Calculated properties

[r²SCAN+U] CaMn2F6 (No. 68): heat of formation = -3.37 eV/atom
[r²SCAN+rVV10] ZrOSe (No. 166), nonmagnetic calculation: heat of formation = -2.63 eV/atom
[DFT-r2SCAN] copper zirconate (CuZrO3) (No. 2): heat of formation = -2.48 eV/atom
[r²SCAN+rVV10] Sc4Ir2Zn3Sn4 (No. 215): heat of formation = -0.53 eV/atom
[DFT-r2SCAN] V6ZnSn (No. 200): heat of formation = -0.06 eV/atom
[r²SCAN+rVV10] CuAu5Se3 (No. 11): heat of formation = -0.04 eV/atom
[r²SCAN+rVV10] AuIn2Bi (No. 164): heat of formation = -0.18 eV/atom
[DFT-r2SCAN] TiMnRuGe (No. 119): heat of formation = -0.45 eV/atom
[DFT-r2SCAN] CuSc2TaN4 (P-3m1): heat of formation = -1.22 eV/atom
[r²SCAN+U] ZrTi2O5 (C2/m): heat of formation = -3.32 eV/atom
[r²SCAN+rVV10] CdAt2 (No. 137): heat of formation = -0.50 eV/atom
[r²SCAN+rVV10] Ga3Te2 (No. 160): heat of formation = -0.10 eV/atom